{"formula": "V_O centre in the near-interface region of the SiO2/4H-SiC(11-20) system", "case": "interface 2, depth 3.0 Å into a-SiO2, 2 silicon neighbors", "xc": "HISS", "remark": "one site in one model; one charge is only metastable; the same calculation in HSE06 missed its lab check", "thermodynamic transition level ε(+1/0) relative to the 4H-SiC valence band maximum [eV]": -0.21}